Bi3S3O2 (I4/mmm) (+3% uniaxial strain along [100], other dimensions held) was studied in DFT-LDA (remark: doubtful: the gap is so narrow that the bands may be crossed or inverted), where its calculated band gap E_g equals 0.07 eV.
orthorhombic Hf2CuGa (Amm2) was studied in r2SCAN meta-GGA, where its mean atomic volume equals 17.7 Å³ per atom.
monoclinic La6N2O2Se3S (Cm) was studied in r2SCAN meta-GGA, where its mean nearest-neighbour (NN) distance of sulfur for a coordination number of 6 equals 3.170 Å and its mean nearest-neighbour (NN) distance of selenium for a coordination number of 6 equals 3.170 Å.
Within HSE06 hybrid DFT, monoclinic MgHg2S3 (Cc) (+1.2% [010] uniaxial strain) (remark: without LO-TO splitting) is found to have a top zone-centre optical mode of 339 cm-1.
Within M06, tetragonal AgPN2 (I-42d) is found to have a calculated minimum direct energy gap of 4.956 eV.
Within PET-OMat-S (machine-learned potential), orthorhombic MnCo (Pmma) (ε_biax = +1% in the (001) plane) is found to have a mean atomic volume of 10.5 Å³ per atom.
TiGaSi (Cmcm) was studied in r2SCAN-L, where its E_form equals -0.44 eV atom⁻¹.
GaAl5As6 (P-4m2) was studied in r2SCAN meta-GGA, where its calculated band gap E_g equals 1.78 eV.
Within DFT (PBEsol), tetragonal SnPtO4 (I4_1md) (remark: doubtful) is found to have a static dielectric constant ε_0 of 13.4.
Within DFT (PBEsol), hexagonal NbPdGe (P6_3mc) is found to have a lowest zone-center optical phonon frequency (negative if imaginary) of 86.57 cm-1.
Within HSE06 hybrid DFT, trigonal VWSe2Te2 (P3m1) (remark: doubtful) is found to have a calculated band gap E_g of 0.27 eV.
Within HSE06 hybrid DFT, tetragonal Y2BiO2 (I4/mmm) is found to have a DOS within ~0.2 eV of E_F of 0.100 states/eV per atom.
Within r2SCAN meta-GGA, orthorhombic La2PtPb3 (Imm2) is found to have a mass density of 9.984 g/cm^3, an average nearest-neighbor distance ⟨d_NN⟩ of 2.982 Å, a lattice constant a of 3.906 Å, a cell length b of 4.575 Å, a lattice parameter c of 20.38 Å and a mean Pb-site bond distance (CN = 3) of 3.037 Å.
Within r2SCAN+D3(BJ), tetragonal ordered Ga0.5Al0.5N (P4/nmm) (P = 8 GPa) is found to have a mean atomic volume of 8.6 Å³ per atom.
Within HSE06+D3, SnCl3 (R-3) is found to have a mean atomic volume of 37.4 Å³ per atom.
Within HISS+SOC, tetragonal ordered HfIn0.5Al0.5 (I-4m2) is found to have a DOS within ~0.2 eV of E_F of 0.283 states/eV per atom and a mean magnitude of the group velocity on the Fermi surface of 4.450 10⁵ m/s.
rhombohedral CsNa2InCl6 (R3) was studied in HISS, where its bulk modulus K equals 15 GPa.
monoclinic Zn2Pb2Bi3As (C2) was studied in HSE06 hybrid DFT (remark: without LO-TO splitting), where its top zone-centre optical mode equals 225 cm-1.
Within r2SCAN+rVV10, Mo3Se4TeS (Cm) is found to have an E_form of -0.56 eV atom⁻¹.
tetragonal bismuth oxytelluride (I4/mmm) was studied in DFT (PBEsol), where its DOS within ~0.2 eV of E_F equals 0.058 states/eV per atom, its Hill shear modulus equals 38.85 GPa, its Young's modulus (Voigt–Reuss–Hill average) equals 100.5 GPa, its C11 equals 146.7 GPa, its C12 equals 75.17 GPa and its C13 equals 49.79 GPa.
VNi5 (P-62m) was studied in DFT (PBEsol), where its C33 equals 432.1 GPa, its C44 equals 74.29 GPa, its Hill-averaged Poisson ratio equals 0.332, its polycrystalline longitudinal sound velocity equals 6.341 km s⁻¹, its shear sound speed (polycrystalline) equals 3.178 km s⁻¹ and its Debye temperature from elastic constants equals 482.9 K.
Within PET-MAD-S 1.6 (machine-learned potential), tetragonal ordered Cd0.2Zn0.8Se (I-4m2) is found to have an E_form of -0.84 eV atom⁻¹.
Within HSE06+D3(BJ), monoclinic copper(III) fluoride (C2/m) (-2.4% (001) biaxial strain, out-of-plane dimension fixed) is found to have a total magnetic moment per atom of 0.50 μ_B/atom.
Within MACE-MPA-0 (machine-learned potential), trigonal BaMgAu2Ga2 (P-3m1) is found to have a bulk modulus K of 54 GPa.